Crystal & Space group & Functional & Remark & Enthalpy of mixing ΔH$_{mix}$ from the R$\bar{3}$m end members AgInO$_2$ and AgGaO$_2$ [meV atom⁻¹] \\
\hline
silver indium gallium oxide (Ag$_3$In$_2$GaO$_6$) & C2/m & LAK & doubtful: it includes the strain energy of another functional's geometry & 14.29 \\